Simulation summary

Within r2SCAN+rVV10, InCl3 adsorbed on the amorphous Al2O3 surface carrying 7.2 OH per square nanometre (coverage 0.90 × 10¹⁴ cm⁻², molecular state) (remark: one small patch, and a learned potential made the glass; the surface is metastable, as it has a lower form; a bond of the surface opens) is found to have a shortest bond from adsorbate In to surface O of 2.19 Å, a shortest bond from adsorbate Cl to surface Al of 2.31 Å and a largest change in In-Cl bond length on adsorption of 0.363 Å.
the gas-phase reaction Co(CO)2(NO)(OH2) → Co(CO)(NO)(OH2) + CO was studied in ωB97M(2)//PBE0-D3(BJ) (remark: this method missed its lab check; the functionals disagree widely), where its bond dissociation enthalpy at 298 K equals 165.6 kJ/mol.
Within B3LYP-D4/C-PCM, the second intermediate in the aqueous cleavage of the Si-O bond of Si(OH)F2-OH by HF (3 further explicit waters, etchant at 1 mol/L, associative path; at this point: adduct) is found to have a Si-O distance (bond to the leaving group) of 1.721 Å.
Within RPBE//r2SCAN+rVV10, the etch step (*Ge)2GeF2 + H2O(g) → (*Ge)GeF2(OH) + *GeH (H2O breaking the Ge-Ge back bond; once the site has reacted with 1 HF) on Ge(100)-(2×1), with one H on each dimer atom (1.28 nm² cell) (remark: not checked against measurements) is found to have an adsorption energy before reaction (negative if bound) of 0.05 eV and a reaction energy (from the separated reactants to the product) of 0.66 eV.
the gas-phase dissociative electron attachment e⁻ + NEtMe2 → NEtMe⁻ + CH3 (parent molecule: ethyldimethylamine) was studied in CCSD(T)//ωB97X-D3(BJ) (remark: not checked against measurements), where its thermochemical threshold energy at 0 K equals 2.63 eV.
the aqueous cleavage of the Ge-O bond of GeH3-OH by H2O2 (keeping its O-O bond) (3 additional explicit water molecules, 1 M etchant, associative mechanism) was studied in ωB97M-V/C-PCM//B3LYP-D4 (remark: this method missed its lab check; the change with temperature is unreliable), where its log10 of the Eyring rate per bond in s⁻¹ (80 °C, 1 mol/L of etchant) equals -2.6.
Within harmonic transition-state theory on optB88-vdW//rev-vdW-DF2, the reaction Mo((CH3)3CNH2)N* → MoN* + (CH3)3CNH2* on Mo/N-terminated β-Mo2N(001) (remark: the same calculation in rev-vdW-DF2 missed its lab check on barriers; the saddle has no imaginary mode on a rigid slab; an earlier saddle may be higher; the saddle is mainly another motion than the bond's breaking) is found to have a log10 of the forward rate constant in s⁻¹ (200 °C) of 7.7, a log10 of the forward rate constant in s⁻¹ (300 °C) of 8.4, a log10 of the forward rate constant in s⁻¹ (400 °C) of 8.9 and a log10 of the backward rate constant in s⁻¹ (300 °C, per site at unit coverages) of 10.3.
Within PBE0-D3(BJ), the gas-phase reaction Bi(OtBu)3 + HF → BiF(OtBu)2 + tBuOH (remark: not checked against measurements; the saddle lies below the separated products; the reactants first form a complex; the barrier from the reactants' complex may be much higher) is found to have an activation enthalpy at 298 K (one step, from separated reactants) of -43.8 kJ/mol and an activation entropy at 298 K and 1 bar (one step, from separated reactants) of -154 J/(mol K).
An O atom (of a hydroxyl; neighbours Ga at 2.00 Å (which has 5 O), In at 2.16 Å (5 O); H at 0.974 Å; 0.97 Å from the defect) at interstitial H (charge -1; as a hydroxyl; nearest metals Ga at 2.5 Å, Ga at 2.7 Å, In at 2.7 Å, Ga at 3.3 Å and Zn at 3.3 Å) in low-density a-InGaZnO4 model with ρ = 5.24 g·cm⁻³ was studied in LAK on r2SCAN geometries (remark: such values missed their lab check; a learned potential made the glass; metals trap two of the electrons, and in HSE06 such forms are almost never as stable as charge +1; includes a lasting rearrangement of the glass), where its quadrupole coupling C_Q of ¹⁷O equals -6.12 MHz and its field-gradient asymmetry η equals 0.77.
Within DFT-r2SCAN, the Σ13 (510)[001] symmetric tilt grain boundary in diamond-cubic Si (remark: a lower structure may exist) is found to have a shortest Si-Si distance of 2.31 Å.
a vacant O site with 2 of the surrounding O atoms replaced by 2 N near the SiO2/InGaZnO4 interface (both amorphous, model 2) (d_int = 3.2 Å (in a-InGaZnO4, from interface #1)) was studied in DFT-HSE06 (remark: one site in one model; the defect moves or rebonds away from this site), where its net spin moment (charge state +3) equals 1 μB and its largest Hirshfeld spin of one atom, on N (charge state +3) equals 0.51 μB.
Within transition-state theory on rev-vdW-DF2//r2SCAN+rVV10, the reaction MoO2Br2 → MoO2Br* + Br* on amorphous Ta2O5 with 4.7 OH per nm² (1.27 nm² cell, gas at 10 Pa) (remark: this method missed its lab check on sticking probabilities; a higher saddle may lie on the way; includes a surface proton's move; one patch of a glass that a learned potential made; other bonds change too; the saddle may be that of another motion; the slab has a lower form; with estimated vibrations) is found to have a log10 of the rate constant of the reaction from the adsorbed state in s⁻¹ (250 °C) of 11.6.
Ga-site Cu (Cu_{Ga}) in wurtzite gallium nitride (charge -1, spin 1/2, about Cs symmetry, nucleus: N with 3 Ga at 1.90 to 1.92 Å and 1 Cu at 2.04 Å, 2.04 Å from the atom with the most spin, mean of 2 alike) was studied in PBEsol on HSE06 geometries (remark: not a gapped ground state in this method), where its isotropic ¹⁴N hyperfine coupling a equals 3.94 MHz, its axial ¹⁴N hyperfine coupling b (A∥ = a + 2b) equals 2.71 MHz, its quadrupole coupling eQVzz/h of ¹⁴N equals -0.96 MHz and its net spin on the atom (in its Voronoi cell) equals 0.062 electrons.
Hf-site P (P_{Hf}) in monoclinic hafnium oxide (P21/c, no. 14) (charge state +1, off-center P, free-carrier scattering neglected, defect concentration 1×10²⁰ cm⁻³, directionally averaged) was studied in r2SCAN + T-matrix and Boltzmann transport (remark: this method missed its lab check on dopants that give free carriers; the defect's scattering is probably a little low; the host's anharmonic force constants fit less well than usual), where its lattice thermal conductivity at 300 K (free paths limited by boundaries to 20 nm) equals 4.16 W/(m K), its lattice thermal conductivity at 300 K (free paths limited by boundaries to 100 nm) equals 5.77 W/(m K) and its lattice thermal conductivity at 300 K (free paths limited by boundaries to 1000 nm) equals 7.72 W/(m K).
A C atom (bonded to 3 H and Ga; one of 3 alike) of intact adsorbed GaMe3 on TiN(111) with a complete O monolayer at the would-be N positions and 1/3 ML of H bound to O (areal coverage of 1.08 per square nanometer) was studied in r2SCAN on r2SCAN+rVV10 geometries (remark: an idealized termination), where its Bader charge of C (ground state) equals -0.43 e.
the dipolar dissociation (DD) channel e⁻ + SiF2(NH2) → [NH2]⁻ + [SiF2]⁺ + e⁻ (gas phase) was studied in r2SCAN-D4//ωB97X-D3(BJ) (remark: not checked against measurements), where its thermochemical threshold energy at 0 K equals 12.65 eV.
Within DFT-r2SCAN, a Si dangling bond (backed by two Ge and one Si) with added H near the interface of HfO2/SiO2 on Si0.75Ge0.25(001) strained to Si (depth 0.6 Å in Si0.75Ge0.25, interface 4 = lower (001) Si0.75Ge0.25 face meeting SiO2) (remark: one site in one model; a lower structure may be missing; the same calculation in HSE06 missed its lab check) is found to have a binding energy (positive if bound) relative to a free H atom (charge 0 before and after) of 3.34 eV, a binding energy (positive if bound) relative to a free H atom (Fermi level at the VBM of Si0.75Ge0.25) of 3.34 eV, a binding energy (positive if bound) relative to a free H atom (Fermi level at mid-gap of Si0.75Ge0.25) of 3.34 eV and a binding energy (positive if bound) relative to a free H atom (Fermi level at the CBM of Si0.75Ge0.25) of 3.05 eV.
Within r2SCAN ΔSCF on r2SCAN+rVV10 geometries, an N atom (in C6H23HfN6Ti; bonded to 2 H, Hf and Ti) of the adsorbed product of the step Hf-N-H* + Ti(NMe2)4 → Hf-N-Ti(NMe2)3* + HNMe2 (earlier: HfCl4 binds at N-H and loses Cl as HCl, then NH3 replaces the grafted group's Cl with NH2, releasing HCl (three times)) on (0001) surface of β-Si3N4 with NH2 and NH coverages of 6.0 and 6.0 nm⁻² (areal coverage of 0.67 per square nanometer) (remark: its lab check passed, but had no case like this; the product may have lower forms) is found to have a core-level N 1s binding energy (from the vacuum level of the adsorbate-free surface, calibrated to one measured line) of 401.06 eV, a core-level N 1s binding-energy shift (relative to the substrate's own line) of 0.64 eV, an initial-state part of the N 1s shift (relative to the substrate's own line) of 0.11 eV and a final-state (screening) part of the N 1s shift (relative to the substrate's own line) of 0.53 eV.
Within ωB97M-V/C-PCM//B3LYP-D4, the breaking of the silicon-silicon bond in SiH2(SiH3)-SiH3 (a molecular model of silicon) by liquid water (adduct-free direct route in pure H₂O, 3 explicit waters in addition to the reactants) (remark: this method missed its lab check) is found to have a Gibbs energy barrier at 25 °C (largest rise from the reactants or any minimum reached first) of 142.5 kJ/mol and a log10 of the Eyring rate per bond in s⁻¹ (25 °C, in pure water) of -12.2.
an extra F atom in amorphous Ti37Al27C36 (in one cell, at the most stable site, with nearby atoms Ti 2.06, Ti 2.16, Ti 2.22, Ti 2.31 Å away, without zero-point energy) was studied in DFT-r2SCAN (remark: not checked against measurements; the glass itself settled at a site, which makes this unsure; a site's energy may be too low, if the glass itself settled; a most stable site has a host atom moved to another place, and a lower one may have been missed; a learned potential made the glass), where its solution energy at the most stable site (per atom, from F2 gas) equals -3.61 eV.
Within RPBE, substitutional Si on Mo sites at the (114)[1-10] symmetric tilt grain boundary of C11b-MoSi2 (1 antisite/0.81 nm²) (remark: not checked against measurements; the fracture surfaces are metastable) is found to have a Rice-Wang change in the work of separation per antisite atom (negative if embrittling) (antisite atom at its most stable site on either fracture surface) of -3.30 eV.
Within rev-vdW-DF2, atomic C on the Al-terminated θ-CuAl2(001) surface (C at 1.4 at./nm², strongest binding site) is found to have a height of C above the clean surface's top atoms of 0.71 Å, a distance from C to the nearest Cu of 2.04 Å, a distance from C to the nearest Al of 2.07 Å and a Bader charge of C of -2.48 e.
the gas-phase reaction NCCHO → HCN + CO was studied in RPBE//PBE0-D3(BJ) (remark: the same calculation in ωB97M-V missed its lab check on main-group barriers), where its activation enthalpy at 298 K (one step) equals 243.6 kJ/mol.
Within HISS, the F_O defect in a-In-Ga-Zn-O with a cation ratio of In:Ga:Zn = 3:1:2 (O site, first coordination shell in the undefected structure: 2 Zn (1.93, 1.94 Å) + 1 In (2.05 Å)) (remark: a learned potential made the glass; not checked against measurements; one site in one model) is found to have a reaction energy of filling the O vacancy (negative if favourable) (from ½F2, charge 0 when empty and +1 when filled, Fermi level at the conduction band minimum) of -4.50 eV and a reaction energy of filling the O vacancy (negative if favourable) (from ½F2, charge +2 when empty and +1 when filled, Fermi level at the conduction band minimum) of -5.34 eV.
Within rev-vdW-DF2, the reaction (Cp)* → CHCHCHCHCH* on Si-terminated TaSi2(10-12) is found to have a C-C distance in the transition state (breaking bond) of 2.30 Å, a magnitude of the transition state's imaginary frequency (rigid slab) of 352 cm-1, a net Bader charge on the adsorbate in the transition state of -1.72 e and a zero-point correction to the forward barrier of -0.10 eV.
Within harmonic transition-state theory on optB88-vdW//rev-vdW-DF2, the reaction Mo(Cp)* → Mo* + (Cp)* on Mo(321) (remark: the same calculation in rev-vdW-DF2 missed its lab check on barriers) is found to have a log10 of the forward rate constant in s⁻¹ (200 °C) of 10.0, a log10 of the forward rate constant in s⁻¹ (300 °C) of 10.5, a log10 of the forward rate constant in s⁻¹ (400 °C) of 10.9 and a log10 of the backward rate constant in s⁻¹ (300 °C, per site at unit coverages) of 7.6.
The reaction [C6H13S]* + HfCp(NMe2)3 → NMe2* + [C6H13S]Hf(C5H5)(NMe2)2 (HfCp(NMe2)3 = (cyclopentadienyl)tris(dimethylamido)hafnium) at a full inhibitor layer of hexanethiol (bound by HexSH → C6H13S* + ½ H2; 6.1 per nm²), less one molecule per cell, on pristine W(110) (slab cell with a surface area of 1.48 nm²) was studied in rev-vdW-DF2//r2SCAN+rVV10 (remark: not checked against measurements; from a constrained structure, not a true saddle; the reference layer relaxed to a lower form), where its transition-state energy (relative to the separated reactants) equals 7.01 eV and its activation barrier (from the adsorbed state) equals 7.69 eV.
Within r2SCAN-D4//ωB97X-D3(BJ), the gas-phase ion-pair formation e⁻ + InEtCl2 → InCl2⁻ + C2H5⁺ + e⁻ (remark: not checked against measurements) is found to have a thermochemical threshold energy at 0 K of 7.29 eV.
Within B2GP-PLYP-D3(BJ)//ωB97X-D3(BJ), the gas-phase dissociation W(O)Me → WO + CH3 (remark: not checked against measurements; a ground state's spin is unsure) is found to have a bond dissociation energy at 0 K of 2.63 eV.
Within B2GP-PLYP-D3(BJ)//ωB97X-D3(BJ), gaseous NiCl2(NHMe2) (name: dichloro(dimethylamine)nickel) (remark: not checked against measurements; a ground state's spin is unsure) is found to have an adiabatic ionization energy (the cation is in loosely held pieces) of 9.42 eV.
Within DFT-PBEsol, zirconium tin carbide MAX phase (P63/mmc, no. 194) (r²SCAN geometry) is found to have a mean Fermi velocity of 6.66 ×10⁵ m/s.
a coherent, periodic (001) multilayer of perovskite-phase SrTiO3 and BaTiO3 (2 and 2 cation planes in turn, stress-free, space group Cm, pseudocubic axes a ≤ b) was studied in DFT (LDA) (remark: the same calculation in PBEsol on the r2SCAN+rVV10 structure missed its lab check; its symmetry isn't settled), where its optical permittivity along a equals 6.31, its optical permittivity along b equals 6.31 and its optical permittivity along c equals 6.29.